{"formula": "amorphous InGaZnO4 generated with a cooling rate of 270 K/ps", "case": "O atom (neighbours Zn at 1.88 Å (which has 3 O), In at 2.04 Å (3 O), In at 2.08 Å (5 O); 2.81 Å from the defect) at an O vacancy holding one H (charge 0; as H on metal; the missing O was bonded to 1 In, 1 Ga and 2 Zn; nearest metals Ga at 1.9 Å, Zn at 2.4 Å, Zn at 2.5 Å, In at 2.9 Å and Ga at 3.4 Å)", "xc": "LAK on r²SCAN geometries", "remark": "not checked against measurements; a learned potential made the glass; this form is never the stable one in HSE06", "¹⁷O a_iso [MHz]": -31.8, "smallest-magnitude ¹⁷O A-tensor principal component [MHz]": -22.1, "¹⁷O hyperfine coupling Ayy (intermediate-magnitude principal value) [MHz]": -22.6, "largest-magnitude principal value of the ¹⁷O hyperfine tensor [MHz]": -50.8}